First-principles data

PBEsol gives the band of the Si-H stretch of SiH bonded to three Si (12 modes per cell) on H–Si(110) (one Si–H bond per surface Si) (1.3 nm² cell) an intensity-weighted band center in the harmonic approximation of 2081 cm^-1.
PBEsol predicts that the band of the twist of CH2 bonded to C and Si (mixed with the rock of CH3 bonded to C; the lower in wavenumber of 2 such; one mode per cell) at the reacting site after the step O-H* + Si(nPr)(OMe)3 → O-Si(nPr)(OMe)2* + MeOH on a-SiO$_2$ surface at a coverage of 4.1 OH/nm² (1.5 nm² cell) (remark: such values missed their lab check in r2SCAN+rVV10; one small patch, and a learned potential made the glass; the product may have lower forms) has a harmonic normal-mode frequency of 973 cm^-1.
r²SCAN predicts that a complex of a Hf atom occupying a Si lattice site and Si on the N site in beta-silicon nitride (space group #176) (charge +3, Cs symmetry, local vibrational mode: the 3rd highest of 3 found about its light atoms, mostly of atoms other than the defect's Si, in a phonon gap) (remark: its lab check passed, but had no case like this; further local modes may be missing; may lie within the host's longitudinal optical band) has a mode frequency (harmonic) of 762 cm^-1 and a harmonic frequency with the defect's ²⁸Si replaced by ³⁰Si of 762 cm^-1.